DFT results

Q: What does LDA give for ordered Mg0.5Cd0.5S [R-3m, No. 166] (remark: without LO-TO splitting)?
A: The ω_max(Γ) is 397 1/cm.

Q: What does PET-OMAD-S (machine-learned potential) give for MoGeSi [I4mm, No. 107] (remark: without LO-TO splitting)?
A: The ω_max(Γ) is 346 1/cm.

Q: What does r²SCAN give for BeMg4SSe4 [R3m] (remark: without LO-TO splitting)?
A: The ω_max(Γ) is 528 1/cm.

Q: What does HSEsol give for ZnCdMgTe3 [R3m, No. 160] (remark: without LO-TO splitting)?
A: The ω_max(Γ) is 270 1/cm.